Computed values

| compound | space group | functional | remark | highest Γ-point phonon frequency [cm⁻¹] |
|---|---|---|---|---|
| tetragonal MgLa2Y | P4mm | HSE06 | without LO-TO splitting | 213 |
| orthorhombic Al5P2As2Sb | Imm2 | PET-OMAD-S (machine-learned potential) | without LO-TO splitting | 426 |
| cubic ScZrRuFe | F-43m | MACE-MPA-0 (machine-learned potential) | without LO-TO splitting | 234 |
| tetragonal AgCu2Al | P4/mmm | PET-OMAD-S (machine-learned potential) | without LO-TO splitting | 263 |
| In6P2As3Sb | P3m1 | PBEsol | without LO-TO splitting | 310 |
| tetragonal Pd2Cu2Sn | I4mm | r2SCAN | without LO-TO splitting | 183 |
| cubic Li4Cl3Br | Pm-3m | HSE06 | without LO-TO splitting | 280 |
| orthorhombic LiZrNO | Pmmn | SevenNet-l3i5 (machine-learned potential) | without LO-TO splitting | 563 |